Computed values

With r2SCAN, we obtain for orthorhombic gadolinium iron oxide GdFeO₃ (No. 62) an elastic constant C66 of 115 GPa.